Computed values

According to PBEsol, CuAu2Zn3 (P4/mmm) has a lowest Γ-point phonon frequency excluding acoustic modes (imaginary reported as negative) of 56.89 1/cm.